Crystal; Symmetry; Functional; Remark; Result
Fm-3m Ac(100)/Fm-3m LiF(100); -; r2SCAN+rVV10; -; "shortest interatomic distance across the interface 3.04 angstrom; interfacial dipole shift 1.32 eV"
P4_2/mnm TiO2(110)/P2_1/m HfS3(001) heterostructure; -; r2SCAN+rVV10 with HSE06 band edges; -; "barrier height for holes going from TiO2 to HfS3 -1.66 eV; barrier height for electrons going from HfS3 to TiO2 -0.225 eV"
Fm-3m KF(100) on Cmc21 Rb2S3(010); -; r2SCAN+rVV10; -; "ideal work of separation 0.305 J/m2; shortest interatomic distance across the interface 2.79 angstrom; interfacial dipole shift -0.238 eV"
P-6m2 MoP(10-11) on P-3m1 MgCl2(0001); -; r2SCAN+rVV10; -; "shortest interatomic distance across the interface 2.89 angstrom; interfacial dipole shift 0.952 eV"
interface of GaAsSb (Sb content 50%) with InAlAs (In content 18.75%) grown on In0.15Ga0.85As(001); -; HSE06 + SOC; -; "barrier height for electrons going from GaAs0.5Sb0.5 to In0.1875Al0.8125As 0.0692 eV; barrier height for holes going from GaAs0.5Sb0.5 to In0.1875Al0.8125As 1.04 eV; calculated Eg(GaAs0.5Sb0.5) 0.844 eV; calculated Eg(In0.1875Al0.8125As) 1.95 eV"
Fm-3m NaCl(100) on Pa-3 SrN2O6(100); -; r2SCAN+rVV10 with HSE06 band edges; -; "barrier height for holes going from NaCl to SrN2O6 2.24 eV; barrier height for electrons going from SrN2O6 to NaCl 3.14 eV"
Pnma SrHfO3(001)/P-4m2 Ga2AsP(100) [zincblende (110)] heterostructure; -; r2SCAN+rVV10 with HSE06 band edges; -; "barrier height for holes going from SrHfO3 to Ga2AsP -3.46 eV; barrier height for electrons going from Ga2AsP to SrHfO3 0.520 eV"
I-4 ZnGa2Se4(100)/F-43m AlP(100) heterostructure; -; r2SCAN+rVV10 with HSE06 band edges; -; "barrier height for holes going from ZnGa2Se4 to AlP 0.316 eV; barrier height for electrons going from AlP to ZnGa2Se4 0.479 eV"
Fm-3m LiBr(100)/R3m BaTiO3(11-20); -; r2SCAN+rVV10; -; "ideal work of separation 0.660 J/m2; shortest interatomic distance across the interface 1.92 angstrom; interfacial dipole shift 1.18 eV"
Fm-3m CaF2(110)/R-3m RbPrSe2(10-14), coincidence cell 2; -; r2SCAN+rVV10; -; "ideal work of separation 0.487 J/m2; shortest interatomic distance across the interface 2.31 angstrom; interfacial dipole shift -1.23 eV"
Fm-3m Na2S(111) on R-3 MnTiO3(0001); -; r2SCAN+rVV10 with HSE06 band edges; -; "barrier height for holes going from Na2S to MnTiO3 -0.424 eV; barrier height for electrons going from MnTiO3 to Na2S -0.194 eV"
Fm-3m HfC(100) on P63mc ZnO(10-10); -; r2SCAN+rVV10; -; "shortest interatomic distance across the interface 2.18 angstrom; interfacial dipole shift -0.449 eV"
P-3m1 Sb2Te(0001)/R3m InGaZnO4(11-20); -; r2SCAN+rVV10; this method failed a lab check: work of separation; ideal work of separation 0.517 J/m2
R-3m RbHoSe2(10-14)/R-3m RbLuSe2(10-14) heterostructure; -; r2SCAN+rVV10 with HSE06 band edges; 4f levels left out; "barrier height for holes going from RbHoSe2 to RbLuSe2 -0.0403 eV; barrier height for electrons going from RbLuSe2 to RbHoSe2 -0.131 eV"
Fm-3m Ag(111)/Fm-3m Rb2S(111); -; r2SCAN+rVV10; this method failed a lab check: work of separation; ideal work of separation 0.341 J/m2
Pnnm RuP2(001)/Pna2_1 ZnSiN2(120) heterostructure; -; r2SCAN+rVV10 with HSE06 band edges; -; "barrier height for holes going from RuP2 to ZnSiN2 2.12 eV; barrier height for electrons going from ZnSiN2 to RuP2 -1.72 eV"
Zn3Li2O4; P-4m2, #115; r2SCAN; -; bulk modulus 129 GPa
R-3 ZnTiO3(0001) on P63/mmc MoS2(0001); -; r2SCAN+rVV10; -; "ideal work of separation 0.534 J/m2; shortest interatomic distance across the interface 2.60 angstrom; interfacial dipole shift 0.566 eV"
NbBeRbO4; P31c, #159; r2SCAN; -; mean atomic volume 16 A^3/atom
P21212 Pd7Se4(110) on I-42m Cu2ZnGeSe4(101); -; r2SCAN+rVV10; this method failed a lab check: work of separation; ideal work of separation 1.36 J/m2
interface of In0.25Ga0.75As0.125Sb0.875 with AlAsSb (Sb content 62.5%) grown on GaSb(001); -; HSE06 + SOC; -; "barrier height for electrons going from In0.25Ga0.75As0.125Sb0.875 to AlAs0.375Sb0.625 0.421 eV; barrier height for holes going from In0.25Ga0.75As0.125Sb0.875 to AlAs0.375Sb0.625 0.544 eV; calculated Eg(In0.25Ga0.75As0.125Sb0.875) 0.361 eV; calculated Eg(AlAs0.375Sb0.625) 1.33 eV"
Ru2Si on CdSe(10-10); -; r2SCAN; -; interfacial energy σ 1.36 J/m2
Fm-3m PbTe(111) on P-3m1 La2O2S(0001); -; r2SCAN+rVV10 with HSE06 band edges; -; "barrier height for holes going from PbTe to La2O2S 1.77 eV; barrier height for electrons going from La2O2S to PbTe -1.93 eV"
P6/mmm NbAu2(11-20) contact on F-43m CuI(100), coincidence cell 2; -; r2SCAN+rVV10 with HSE06 band edges; this method failed a lab check: a barrier's change between two metals on one substrate; "n-type barrier height 1.87 eV; p-type barrier height 0.684 eV"